First-principles data

Task: estimate the DFT (PBEsol) result for orthorhombic Mn-Fe-Co-Ni compound MnFe2Co4Ni5 (space group Pmmm, No. 47) (P = 4 GPa).
Answer: density of states within about 0.4 eV of the Fermi level 1.047 states/eV per atom, spin polarisation near the Fermi level -10.41 % and largest spin moment on one atom 2.664 μB

Q: What does MACE-MPA-0 (machine-learned potential) give for tetragonal ZrGeN2 (space group P4/mmm, No. 123)?
A: The shear modulus (Hill average) is 48.83 GPa, the Young's modulus (Hill average) is 132.2 GPa, the elastic constant C11 is 302.7 GPa, the elastic constant C12 is 95.75 GPa, the elastic constant C13 is 86.06 GPa and the elastic constant C33 is 232.3 GPa.